Computed values

Compound; Symmetry; Case; Functional; Remark; Result; lab value
BaSbBr; P2_1/m; -; r2SCAN+rVV10; -; net magnetic moment 0.00 μB per atom; -
IrMn3Ta2; R-3m; (10-17) surface plane; r²SCAN; -; surface energy 2.66 J/m²; -
AlCuGeSe4; I-4; -; B3LYP; -; "calculated least direct gap 2.26 eV; calculated band gap with spin-orbit coupling 2.16 eV; density 4.52 g/cm³; energy above competing phases 22 meV/atom"; AlCuGeSe4 (tetragonal): band gap 2.34 eV, density 4.76 g/cm³ (calculated from lattice parameters, X-ray)
Ni3Si4; C2/m; (110) surface plane; r²SCAN; -; adsorption energy of whole H2S in r2SCAN -0.45 eV; -
SnSc3; P6_3/mmc; -; r²SCAN; -; net magnetic moment 0.59 μB per atom; -
SnTi3O8; P2; -; HSE06; -; "complexity factor of the electrons in HSE06 1.2; electron mass in HSE06, in the lightest direction 0.84 mₑ; electron mass in HSE06, in the heaviest direction 3.18 mₑ; least vertical distance from the electrons' band to the next, near its edge, in HSE06 0.40 eV; assured complexity factor of the electrons in HSE06 1.2; assured density-of-states mass of the electrons in HSE06 1.61 mₑ"; -
Ta2MgN4; Cmcm; -; r²SCAN; -; "shear modulus 93 GPa; Young's modulus 245 GPa"; -
CaZr2Ir2; I4/mmm; -; r²SCAN; -; "density 10.12 g/cm³; energy above competing phases 164 meV/atom; cohesive energy 6.16 eV/atom; states at Fermi level 0.64 per eV per atom"; -
BiNiYO; P4/nmm; -; r²SCAN; the magnetic order is undecided; net magnetic moment 0.15 μB per atom; -
Ga5PtU; P4/mmm; -; r²SCAN; -; formation energy -0.54 eV per atom; -
Cd4GeSe6; Cc; -; r2SCAN+rVV10; -; calculated band gap 1.18 eV; band gap 1.77 eV (single crystal, direct, photocurrent quantum yield spectra)
AlSi2P; I-42d; -; HSE06; -; "calculated least direct gap 1.19 eV; density 2.30 g/cm³; energy above competing phases 360 meV/atom"; -